According to PBEsol, neutral Al<sub>As</sub> (next to 3 In and 3 Sc) in scandium indium aluminum arsenide ScInAlAs<sub>3</sub> (P3m1) (24-atom cell) has a D(E) averaged from about 0.4 eV below to about 0.4 eV above E<sub>F</sub> of 0.348 states/eV per atom.